First-principles data

vanadium silicide (VSi$_{2}$) in P6$_{2}$22, S at a vacancy trap on the V sublattice by PBEsol on rescaled r²SCAN geometries (remark: not checked against measurements) -> base-10 logarithm of the number of vacancies per host atom needed to bind half of the sulfur atoms at 100 °C -52.9, base-10 logarithm of the number of vacancies per host atom needed to bind half of the sulfur atoms at 400 °C -29.9, base-10 logarithm of the number of vacancies per host atom needed to bind half of the sulfur atoms at 800 °C -19.2